Within DFT (r2SCAN), Na2O7SrTa2 (I4/mmm, #139) is found to have an electronic contribution to the dielectric constant of 3.97, a lowest optical phonon frequency of 58 cm⁻¹ and a highest zone-centre vibrational frequency including the LO shift of 828 cm⁻¹.
Within DFT (r2SCAN), TlC2O2 (C2/m) is found to have an electronic contribution to the dielectric constant of 4.32.
Within DFT (r2SCAN), CaHF (F-43m) is found to have an electronic contribution to the dielectric constant of 2.71, a lowest optical phonon frequency at Γ of 267 cm⁻¹, a highest zone-centre vibrational frequency including the LO shift of 1087 cm⁻¹ and a mean infrared-active phonon frequency of 291 cm⁻¹.
Within DFT (r2SCAN), AlAs2AuLi2 (Ibam, #72) is found to have an electronic contribution to the dielectric constant of 12.94.
tetragonal MoO4Sr was studied in DFT (r2SCAN), where its electronic contribution to the dielectric constant equals 3.46, its lowest optical phonon frequency at Γ equals 96 cm⁻¹ and its highest zone-centre vibrational frequency including the LO shift equals 917 cm⁻¹.
Rb2KTlCl4 (R-3m) was studied in DFT (r2SCAN), where its electronic contribution to the dielectric constant equals 3.08.
B2O3-I was studied in DFT (r2SCAN), where its electronic contribution to the dielectric constant equals 2.69, its lowest optical phonon frequency at Γ equals 123 cm⁻¹ and its highest zone-centre vibrational frequency including the LO shift equals 1592 cm⁻¹.
Sr3B2N4 (Pm-3m) was studied in DFT (r2SCAN), where its electronic contribution to the dielectric constant equals 3.88, its lowest optical phonon frequency at Γ equals 17 cm⁻¹ and its highest zone-centre vibrational frequency including the LO shift equals 1763 cm⁻¹.